First-principles data

| Compound | Space group | Method | Lowest optical phonon at the zone centre (negative if imaginary) [cm⁻¹] | Mean electronic relative permittivity | Long-wavelength refractive index (mean over directions) |
|---|---|---|---|---|---|
| Be₂CdHgSe₄ | I4̄, tetragonal | DFT (PBEsol) | 45.76 | 7.972 | 2.823 |